ordered AlSb0.125As0.875 (F-43m), substitutional vanadium on the aluminum site, ordered alloy, 16e site, first shell of 3 As and 1 Sb atoms, mean neighbour distance 2.49 Å / r2SCAN / number of unpaired electrons in the +1 charge state: 1 / number of unpaired electrons in the 0 charge state: 2 / m_loc(V), q = +1, PAW-sphere projection: 1.38 Bohr magnetons / m_loc(V), q = 0, PAW-sphere projection: 1.99 Bohr magnetons
cubic Sc2O3 (Ia-3), Ir on Sc's site, on the 8a site with 6 O neighbours at a mean 2.12 Å / r2SCAN (remark: the spin is unsure) / number of unpaired electrons in the +3 charge state: 3 / number of unpaired electrons in the +2 charge state: 2 / number of unpaired electrons in the +1 charge state: 1 / number of unpaired electrons in the 0 charge state: 0.0 / number of unpaired electrons in the -3 charge state: 1 / number of unpaired electrons in the -4 charge state: 0.0